With DFT (PBEsol), we obtain for LaRu2FeO6 (R3, No. 146) a formation energy of -1.60 eV per atom. With DFT (PBEsol), we obtain for BaCaMg4Sb4 (P2/m) a density of 4.255 g/cm³, a mean distance to the nearest neighbour of 2.944 Å, a lattice constant a of 7.783 Å, a lattice constant b of 4.702 Å, a lattice constant c of 8.123 Å and a β of the conventional cell of 90.28 °. Calculations on CdZn9 (Amm2) with SevenNet-0 (machine-learned potential) (remark: doubtful: it relaxed to a cell whose proportions differ from the given one's by over 8%) yield a formation energy of 0.02 eV per atom. With PET-OMat-S (machine-learned potential), we obtain for Pb2TeS (R-3m) (+1.5% biaxial strain in the (0001) plane) a volume of 31.4 Å³ per atom.